We ran HSE06@PBE on CdHgZn3Te5 [Cm] (+3% uniaxial strain along [001]) and found that its theoretical band gap is 1.35 eV.
We ran PBE0 on GeSi2 [C2/m] (+3.6% uniaxial strain along [100], other dimensions held) and found that its theoretical band gap is 1.58 eV.
When NaCuO [P4/mmm] is calculated with DFT (PBE), the theoretical band gap is 0.38 eV.
When Hf4Se7Te [Pm] (+3% biaxial strain in the (001) plane) is calculated with SCAN, the theoretical band gap is 0.34 eV.